DFT results

reaction Ru(CH3)Cp(CO)2* + H* → Ru(CH3)(CO)2* + CpH* on Ru(0001) precovered with 10.1 H per nm², supercell area of 1.59 nm² by rev-vdW-DF2 (remark: this method missed its lab check on clean surfaces' barriers; the layer rearranges into a higher form than its reference, and a lower one may exist; the search may have missed a lower arrangement of the layer; the path may rise further; only an estimate, as no saddle converged) → activation energy E$_a$ (reference: reactants adsorbed separately) 2.80 eV
reaction Ni(tmeda)Cl* + Al(CH3)3Cl* → Ni(tmeda)(CH3)Cl* + Al(CH3)2Cl* on Al/Ni-terminated NiAl(110), tmeda: tetramethylethylenediamine by rev-vdW-DF2 (remark: this method missed its lab check; a lower minimum lies just before the saddle; only an estimate, as no saddle converged; further bonds break past the saddle) → activation energy E$_a$ (reference: reactants adsorbed separately) 0.90 eV
the reaction MoCl4* + SiCl3* → MoCl3* + SiCl4* on Si-terminated Mo5Si3(110) by r2SCAN+rVV10//rev-vdW-DF2 (remark: the same calculation in rev-vdW-DF2 missed its lab check; a bond is so stretched that an adsorbate may be little more than its pieces; close to its periodic image, so may depend on the cell's size; the barrier may be far too high, as the path may not begin at the reactant's lowest pose; the path's real top is probably higher; only an estimate, as no saddle converged) → activation energy E$_a$ (reference: reactants adsorbed separately) 2.07 eV
surface step Al(CH3)3F* + RuF4* → Al(CH3)2F* + Ru(CH3)F4* on the Al/Ru-terminated (110) face of RuAl by optB88-vdW//rev-vdW-DF2 (remark: the same calculation in rev-vdW-DF2 missed its lab check; a bond is so stretched that an adsorbate may be little more than its pieces; the path may not begin at the reactant's pose; further bonds break past the saddle) → activation energy E$_a$ (reference: reactants adsorbed separately) 0.85 eV